DFT results

| Formula | Method | Remark | Result |
|---|---|---|---|
| crystalline PtZn/HfO2, interfacial oxygen 4.5 nm⁻² | r²SCAN | a learned potential made the glass | work function of the parted electrode 5.555 eV; unrelaxed work of separation 3.076 J/m² |
| Re2P/ZnO(10-10) Schottky junction | r²SCAN with HSE06 band edges | this method failed its lab check | electron barrier 0.30 eV; hole barrier 2.20 eV |
| Hf(0001) on a ZrSe3(001) substrate | r²SCAN+rVV10 with HSE06 band edges | this method failed a lab check: a barrier's change between two metals on one substrate | electron barrier 0.01 eV; hole barrier 0.94 eV |
| GeS(100) covered by Ir3Si4(100) | r²SCAN+rVV10 | this method failed a lab check: work of separation | work of separation 1.38 J/m² |
| LaSc0.5Al0.5O3/CaZrO3 heterojunction, strained to CaZrO3 (001) | a dielectric-dependent hybrid with spin–orbit coupling | this method failed a lab check: barrier for electrons | electron barrier from the first layer into the second -0.607 eV |
| Zr9S2(110) covered by HfIr3(110) | r²SCAN+rVV10 | - | work of separation 6.02 J/m²; shortest distance across 2.52 Å; contact potential 1.18 eV |
| trigonal SiO2(10-10) covered by La10Si8O3(10-10) | r²SCAN+rVV10 | - | shortest distance across 2.24 Å |
| Sc5Si3 on Si(110), with segregated Te | r²SCAN with HSE06 band edges | this method failed its lab check | electron barrier 0.17 eV; hole barrier 0.95 eV |
| CaSi/diamond(100) Schottky junction | r²SCAN with HSE06 band edges | this method failed its lab check | electron barrier 4.03 eV; hole barrier 1.26 eV |
| GaN0.14O1.29/4H-SiC stack | r²SCAN with hybrid band edges | a learned potential made the glass | hole barrier 2.182 eV |
| TiAl3(001) covered by LaRu2(100) | r²SCAN+rVV10 | - | work of separation 4.13 J/m²; shortest distance across 2.44 Å; contact potential -0.66 eV |
| crystalline AlMo/Al2O3, interfacial oxygen 4.5 nm⁻² | r²SCAN | a learned potential made the glass; this method failed its lab check | effective work function 3.889 eV |